DFT results

BaPdAlSi2 (I-4m2) was studied in BEEF-vdW, where its density of states within about 0.2 eV of the Fermi level equals 0.291 states/eV per atom.
NiCu<sub>3</sub>Ga<sub>2</sub> (P-3m1, #164) was studied in PET-OMat-S (machine-learned potential), where its formation energy equals 0.0 eV/atom.
Within rVV10, Pt<sub>2</sub>Se<sub>3</sub>S (P2/m, #10) is found to have a formation energy of -0.4 eV/atom.
CuAsS (P-3m1, #164) was studied in r²SCAN, where its lowest optical phonon at the zone centre (negative if imaginary) equals 56.72 cm⁻¹.
Within SCAN, Ga<sub>3</sub>P<sub>2</sub>As (I-4m2, #119) is found to have a calculated smallest direct gap of 1.628 eV.
Ta3NbCo4Si4 (P-43m) was studied in r²SCAN, where its mean electron effective mass equals 0.27 m_e.
Within r²SCAN, NaRhTe2 (R-3m) (remark: doubtful) is found to have a static dielectric constant of 20.
Within PET-OMat-S (machine-learned potential), Zr2WC2 (R3m) is found to have a shear modulus (Hill average) of 114.7 GPa, a Young's modulus (Hill average) of 290.6 GPa, an elastic constant C11 of 384.9 GPa, an elastic constant C12 of 106.1 GPa, an elastic constant C13 of 130.5 GPa and an elastic constant C33 of 364.5 GPa.
Within LDA+SOC, Pd<sub>3</sub>In (Pm-3m, #221) (remark: doubtful) is found to have a mean Fermi velocity of 3.399 10⁵ m/s.
Within TM, RhCuAl6 (Fm-3m) is found to have a volume of 14 Å³/atom.
Within GFN1-xTB (tight binding), WMo3Se8 (P-6m2) (remark: doubtful: it relaxed to a cell whose proportions differ from the given one's by over 8%) is found to have a volume of 20 Å³/atom.
ZnCrF<sub>6</sub> (R-3, #148) (under uniaxial strain of +1.2% in the [0001] direction) was studied in MACE-MPA-0 (machine-learned potential), where its energy relative to the unstrained cell equals 0.362 meV/atom and its uniaxial stress, positive in tension equals 0.723 GPa.
Within LDA, ScTi3 (P63/mmc) is found to have a density of states within about 0.2 eV of the Fermi level of 1.074 states/eV per atom.
Within HSE, V10NiPt (P-1) is found to have a volume of 13 Å³/atom.
Within rVV10, Sn3SSe5 (P3m1) is found to have a formation energy of -0.3 eV/atom.
Ti2MoZr6N3 (C2/m) (-3% uniaxial strain along [010]) was studied in PET-MAD-S 1.6 (machine-learned potential) (remark: without LO-TO splitting), where its highest zone-center phonon frequency equals 677 cm-1.